Calculations on perovskite SrTiO3 with 1 Sr replaced by La and 1 Ti by Al in a supercell of 8 formula units (one quasi-random cell, stress-free) with HSE06 on r2SCAN+rVV10 geometries (remark: not checked against measurements) yield a total energy minus the combined energy of 0.875 SrTiO3 and 0.125 LaAlO3, each in the perovskite structure of 28.4 meV per formula unit.